{"formula": "tetragonal Nb-Ir-In compound Nb2Ir2In", "sg": "#127", "xc": "r²SCAN", "formation energy from the elements [eV atom⁻¹]": -0.48}
{"formula": "scheelite-type lutetium orthovanadate", "sg": "#88", "case": "substitutional Dy on the Lu site, 1 in 4", "xc": "r²SCAN", "total magnetic moment per cell [μB]": 5, "highest spin magnetic moment among all atomic sites [μB]": 4.927}
{"formula": "trigonal Mo3ZrS7Te", "sg": "#156", "case": "neutral vacancy on the Mo sublattice (site 3 of 3), 36-atom cell", "xc": "HSE06+D3(BJ)", "density of states within about 0.4 eV of the Fermi energy [states/eV per atom]": 0.160}
{"formula": "monoclinic magnesium nickel silicide MgNiSi3", "sg": "#12", "case": "substitutional Pt on the Ni site, 1 in 10", "xc": "HSE06", "density of states within about 0.4 eV of the Fermi energy [states/eV per atom]": 0.197}
{"formula": "monoclinic rubidium thallium cadmium selenide RbTlCdSe2", "sg": "#12", "xc": "PBEsol", "separation of the closest pair of atoms [angstrom]": 2.655}
{"formula": "monoclinic Fe-Co-Pt compound FeCoPt2", "sg": "#8", "case": "(010) surface plane, 8.0 Å film", "xc": "r²SCAN", "net magnetization [Bohr magnetons per atom]": 1.49}
{"formula": "In3GaAl4As8", "sg": "Pm", "case": "Ge substituting for As (site 6 of 8), 1 in 16", "xc": "r²SCAN", "lattice parameter along the a axis [angstrom]": 8.262, "b [angstrom]": 4.116, "cell length c [angstrom]": 12.41, "avg. dopant–NN distance (4 neighbors) [angstrom]": 2.468, "relative variation of the volume per atom [%]": 0.351}
{"formula": "orthorhombic SrSbO2Cl", "sg": "#63", "xc": "DD-r²SCANH", "calculated largest gap near EF [eV]": 5.132, "calculated energy gap between occupied and unoccupied states [eV]": 5.132}
{"formula": "orthorhombic MgHN", "sg": "#40", "case": "(110) surface plane, 5.3 Å film", "xc": "HISS", "IP [eV]": 5.55}
{"formula": "tetragonal Ti-W-Co compound Ti3WCo2", "sg": "#123", "case": "(110) surface plane, 8.6 Å film", "xc": "SevenNet-0 (machine-learned potential)", "E_surf [J m-2]": 2.02}
{"formula": "monoclinic ordered InP0.5As0.5", "sg": "#8", "case": "(010) surface plane, 8.5 Å film", "xc": "r²SCAN", "E_surf [J m-2]": 0.62}
{"formula": "Mg-Y-Al compound MgYAl", "case": "(10-10) thin film, about 9 Å thick", "xc": "mBEEF", "density of states within about 0.2 eV of the Fermi energy [states/eV per atom]": 0.945}
{"formula": "orthorhombic calcium lanthanum silicide CaLaSi2", "sg": "#63", "case": "(001) surface plane, 9.8 Å film", "xc": "r²SCAN+D3(BJ)", "E_surf [J m-2]": 1.22}
{"formula": "tetragonal CaTeO4 (calcium tellurate)", "sg": "#88", "case": "neutral vacancy on the O sublattice, 24-atom cell, from the pure elements", "xc": "MACE-MPA-0 (machine-learned potential)", "ΔEf [eV]": 1.09}
{"formula": "CaPdGa2Ge", "sg": "I4mm", "case": "(100) surface, 4.1 Å film", "xc": "vdW-DF3-opt1", "E_vac − EF [eV]": 3.95}
{"formula": "monoclinic Ga3In3P2Sb4", "sg": "#8", "xc": "HSE06", "density of states within about 0.4 eV of the Fermi energy [states/eV per atom]": 0.048}
{"formula": "Zr5Zn4Ga", "sg": "P4/mmm", "xc": "PET-MAD-S 1.6 (machine-learned potential)", "remark": "without LO-TO splitting", "highest optical phonon frequency at Γ [cm-1]": 208}
{"formula": "tetragonal Ca-Zn-In compound CaZnIn5", "sg": "#123", "case": "substitutional Hf on the Ca site, 1 in 4", "xc": "PET-OMAD-S (machine-learned potential)", "energy of substitution [eV]": 1.53}
{"formula": "rhombohedral ordered ZnS0.125Se0.875", "sg": "#160", "case": "neutral Zn interstitial, 48-atom cell", "xc": "HSE06", "calculated largest gap near EF [eV]": 1.473, "calculated energy gap between occupied and unoccupied states [eV]": 0.963}
{"formula": "trigonal strontium ruthenium iridium oxide SrRuIrO6", "sg": "#149", "xc": "HSE06", "remark": "doubtful", "net magnetization [Bohr magnetons per atom]": 0.11}
{"formula": "Sn6GeSi5", "sg": "Pm", "case": "neutral Sn vacancy (site 2 of 6), 24-atom cell, from the pure elements", "xc": "SevenNet-0 (machine-learned potential)", "ΔEf [eV]": 0.54}
{"formula": "cubic Y-Sc-In-Al compound YScInAl", "sg": "#216", "case": "(110) surface plane, 7.5 Å film", "xc": "r²SCAN+SOC", "E_vac − EF [eV]": 3.85}
{"formula": "1T-hafnium disulfide", "case": "substitutional Pt on the Hf site, 1 in 9", "xc": "r²SCAN+rVV10", "lattice parameter along the a axis [angstrom]": 3.605, "cell length c [angstrom]": 5.888, "avg. dopant–NN distance (6 neighbors) [angstrom]": 2.434, "relative variation of the volume per atom [%]": -1.276}
{"formula": "triclinic Mn-Co compound MnCo4", "sg": "#2", "xc": "PBEsol", "density of states within about 0.4 eV of the Fermi energy [states/eV per atom]": 1.427, "spin polarization P close to the Fermi level [%]": -32.68, "highest spin magnetic moment among all atomic sites [μB]": 2.499}
{"formula": "monoclinic W-Ta-Nb compound WTa2Nb4", "sg": "#12", "xc": "PBEsol", "density of states within about 0.4 eV of the Fermi energy [states/eV per atom]": 1.192, "E_mix (ref. WNb6 and WTa6, both C2/m) [meV per atom]": -1.469}
{"formula": "hexagonal cesium silver oxide Cs3AgO", "sg": "#194", "xc": "PBEsol", "electron band mass [m_e]": 0.59}
{"formula": "rhombohedral strontium tantalum niobium oxide Sr3TaNbO8", "sg": "#160", "xc": "DD-RSH-CAM", "optical absorption threshold at 10 per micron [eV]": 8.047, "reflectance at 589 nm [%]": 8.158, "index of refraction n for 589 nm light": 1.800, "extinction coefficient k at 589 nm": 0.000, "index of refraction n for 193 nm light": 2.060, "extinction coefficient k at 193 nm": 0.000}
{"formula": "tetragonal Sr-Sc-In compound SrScIn", "sg": "#129", "case": "(100) surface plane, 7.4 Å film", "xc": "PBEsol", "density of states within about 0.2 eV of the Fermi energy [states/eV per atom]": 1.115}
{"formula": "Mg3NbFe8", "sg": "Cm", "xc": "HSE06", "density of states within about 0.4 eV of the Fermi energy [states/eV per atom]": 0.474, "spin polarization P close to the Fermi level [%]": -20.91, "highest spin magnetic moment among all atomic sites [μB]": 3.133}
{"formula": "BeSiP2", "sg": "Pmn21", "xc": "rSCAN", "average volume per atom [Å³ per atom]": 16.7}
{"formula": "Sr2Ag2In", "sg": "C2/c", "case": "(100) surface, 20.5 Å film", "xc": "HSE06", "calculated band-gap energy [eV]": 0.00}
{"formula": "orthorhombic Ru-Ni-Cu-Al compound RuNi2Cu2Al5", "sg": "#38", "xc": "PBEsol", "density of states within about 0.4 eV of the Fermi energy [states/eV per atom]": 0.306, "Hill-averaged shear modulus GH [GPa]": 73.10, "E_VRH [GPa]": 191.3, "polycrystalline Poisson's ratio ν (Hill average)": 0.308, "longitudinal acoustic velocity (polycrystalline average) [km s⁻¹]": 6.418, "S-wave velocity of the polycrystalline material [km s⁻¹]": 3.378}